Simulation summary

- a-InGaZnO$_4$ (low density, 4.75 g/cc), In atom (neighbours O at 2.12, 2.13, 2.27 and 2.28 Å; nearest metal Ga at 3.02 Å; 3.41 Å from the defect) with the most spin in its sphere at an O vacancy holding one H (charge 0; as H on metal; the missing O was bonded to 2 In and 1 Ga; nearest metals Ga at 1.7 Å, In at 2.7 Å, Zn at 3.3 Å, Ga at 3.3 Å and In at 3.4 Å): HSE06 on r2SCAN geometries (remark: not checked against measurements; a learned potential made the glass; this method's Ga and In couplings were 30 to 70% too small in two measured radicals; the isotropic part lacks core polarization) isotropic hyperfine parameter a for In-115 7245 MHz, principal ¹¹⁵In hyperfine coupling constant of least magnitude 7139 MHz, ¹¹⁵In hyperfine interaction along the principal axis of second-strongest coupling 7142 MHz, ¹¹⁵In HFCC (largest-magnitude principal component) 7453 MHz